DFT results

- CaCl2 [Fm-3m, no. 225]: RPBE directionally averaged hole effective mass (harmonic mean) 1.062 m₀
- ordered Sc0.25Ga0.25Al0.5N [Cm, no. 8]: PBEsol directionally averaged hole effective mass (harmonic mean) 2.191 m₀, shear modulus (VRH average) 79.01 GPa, Hill-averaged Young's modulus 206.6 GPa, νH 0.307, aggregate compressional wave velocity VP 8.409 km s⁻¹
- cubic CaZrO3 [Pm-3m, no. 221]: PBEsol (remark: doubtful) directionally averaged hole effective mass (harmonic mean) 1.252 m₀
- Na2PdC2 [P-3m1, no. 164], (0001) biaxial strain, ε = -1.2%: PBEsol (remark: doubtful) directionally averaged hole effective mass (harmonic mean) 0.750 m₀
- Bi2FeAlO6 [R3, no. 146], (0001) biaxial strain, ε = +2%: r2SCAN (remark: not the ground state; doubtful) directionally averaged hole effective mass (harmonic mean) 2.131 m₀
- SrTiO3 [P4mm, no. 99]: rev-vdW-DF2 (remark: doubtful) directionally averaged hole effective mass (harmonic mean) 1.176 m₀
- ZrO2 [Pca21], -1.6% uniaxial strain along [001]: r2SCAN+rVV10 directionally averaged hole effective mass (harmonic mean) 1.950 m₀, ΔE vs. the undeformed cell 2.997 meV per atom, longitudinal stress in uniaxial tension (+) or compression (−) -4.958 GPa
- WO3 [P4/nmm, no. 129]: PBEsol (remark: doubtful) directionally averaged hole effective mass (harmonic mean) 1.633 m₀
- ordered Ga0.5Sc0.5N [P3m1, no. 156], with the lattice vectors of GaAlN2: GLLB-SC (remark: doubtful) directionally averaged hole effective mass (harmonic mean) 7.444 m₀
- Hf3SiO8 [Amm2]: PBEsol (remark: doubtful) directionally averaged hole effective mass (harmonic mean) 2.371 m₀
- RbPbI2Br [Pmmm, no. 47]: PBE+D3(BJ) directionally averaged hole effective mass (harmonic mean) 0.370 m₀
- Pb3Hf2SnO9 [Pm, no. 6]: PBEsol (remark: doubtful: it relaxed to a cell whose proportions differ from the given one's by over 8%) directionally averaged hole effective mass (harmonic mean) 0.742 m₀
- Al3B5N8 [Pmm2, no. 25]: rev-vdW-DF2 (remark: doubtful) directionally averaged hole effective mass (harmonic mean) 1.100 m₀
- ordered Ba0.5Sr0.5TiO3 [P4/mmm, no. 123]: GLLB-SC (remark: doubtful) directionally averaged hole effective mass (harmonic mean) 1.136 m₀
- Sr2HfSnO6 [C2/m, no. 12]: PBE (remark: doubtful) directionally averaged hole effective mass (harmonic mean) 2.099 m₀
- Sc2AlN3 [P-3m1, no. 164]: LDA (remark: doubtful: the gap is so narrow that the bands may be inverted) directionally averaged hole effective mass (harmonic mean) 0.432 m₀
- orthorhombic SrH2: GLLB-SC directionally averaged hole effective mass (harmonic mean) 2.728 m₀
- ordered ScGa0.5Al0.5O3 [P-6m2, no. 187]: PBE directionally averaged hole effective mass (harmonic mean) 1.163 m₀
- ordered Cd0.5Zn0.5Te [Cm, no. 8], (001) biaxial strain, ε = -1.5%: GLLB-SC directionally averaged hole effective mass (harmonic mean) 0.229 m₀
- ZrCl4 [P2/c, no. 13], uniaxial strain ∥ [100]: -2%: LDA (remark: doubtful) directionally averaged hole effective mass (harmonic mean) 1.762 m₀
- Ge2CO2 [I-4m2]: LDA+U directionally averaged hole effective mass (harmonic mean) 0.617 m₀
- Li8GeO6 [P63cm], +4.5% uniaxial strain along [1-100], other dimensions held: LDA directionally averaged hole effective mass (harmonic mean) 2.186 m₀, ΔE vs. the undeformed cell 8.196 meV per atom, longitudinal stress in uniaxial tension (+) or compression (−) 6.329 GPa
- ordered W0.5Mo0.5SeTe [P3m1, no. 156], uniaxial strain ∥ [11-20]: -0.75%: LDA directionally averaged hole effective mass (harmonic mean) 1.198 m₀
- In3Al2BN6 [Cm]: AM05 (remark: doubtful) directionally averaged hole effective mass (harmonic mean) 0.499 m₀